Simulation summary

r²SCAN molecular dynamics gives the recoil ejection of S from the surface of (110)-oriented copper with 11.2 × 10¹⁴ sulfur atoms/cm² added to its bare surface (T = 0 K, cell area A = 0.72 nm², E_recoil = 6.542 eV, outward and ⊥ surface, outermost S bound to 4 substrate Cu atoms, single trajectory) a rise of the S (at 104.25 fs) of 3.53 Å.